DFT results

Task: estimate the DD-PBE0 on HSE06 geometries result for Mn on Ga's site next to O on N's site in wurtzite GaN (P63mc) (charge 0, spin 5/2, about Cs symmetry, nucleus: Ga with 4 N at 1.91 to 1.97 Å, 3.19 Å from the atom with the most spin, mean of 2 alike) (remark: the isotropic part lacks core polarization).
Answer: Fermi contact term for ⁶⁹Ga 10.0 MHz and axial hyperfine coupling constant b of ⁶⁹Ga (with A∥ = a + 2b) 0.69 MHz